Simulation summary

An O atom (bonded to 3 In and 1 Ga; 3.37 Å from the defect) at interstitial H (charge -1; as H on metal; nearest metals In at 1.7 Å, Zn at 2.5 Å, Ga at 2.7 Å, Ga at 2.7 Å and Ga at 3.6 Å) in melt-quenched amorphous InGaZnO4 (quench rate 3 K/ps) was studied in r²SCAN (remark: not checked against measurements; a learned potential made the glass; usually not the lowest form at this charge; includes a lasting rearrangement of the glass; without the cell's charged background, about 0.2 eV higher per unit of positive charge; with the core hole its sign may differ), where its initial-state O 1s core-level shift (CLS) from the mean O binding energy in the defect-free film equals 0.65 eV and its initial-state chemical shift of the O 1s XPS binding energy from the same atom's defect-free value equals -0.06 eV.

A pair made of carbon-site nitrogen and a vacant carbon site in 3C-SiC (in the most stable geometry along its diffusion pathway) was studied in HSE06 (remark: a rival form or path lies close; the pair may not be bound; not checked against measurements), where its Ω_rel for q = +2 with E_F at the valence-band maximum equals -4.1 Å³ and its Ω_rel for q = +2 with E_F at the conduction-band minimum equals -5.0 Å³.

A C atom (bonded to H, N and C; one of 2 alike) of intact adsorbed pyridine on (2×2) phase of fcc-site O on Ir(111) at 1/4 ML coverage (adsorbed at an areal density of 0.98/nm²) was studied in PBEsol ΔSCF on r2SCAN+rVV10 geometries (remark: its lab check passed, but had no case like this; at best metastable, as a reacted form is lower), where its C 1s binding energy (referenced to the Fermi level, calibrated to one measured line) equals 284.93 eV.

Within transition-state theory on r2SCAN+rVV10, the reaction [C2H3O2]* + MoCl5 → Cl* + [C2H3O2]MoCl4* at a full inhibitor layer of acetic acid (bound by AcOH → C2H3O2* + ½ H2; 6.8 per nm²) on bare Co(0001) (1.47 nm² cell, gas at 10 Pa) (remark: not checked against measurements; a chelated product may be lower; a product has no bond to the surface, and might desorb; an unconfirmed saddle; each molecule is taken to wait as the bound ion; the adsorbed precursor is ionized, so this holds only at about one per cell; the product can fall back, so it assumes a further step that takes 1 s; with estimated vibrations) is found to have a log10 of net reaction events per site per second at 250 °C, disregarding competing reactions of -5.9, a log10 of net reaction events per site per second at 400 °C, disregarding competing reactions of -2.5 and a log10 of net reaction events per site per second at 550 °C, disregarding competing reactions of -3.5.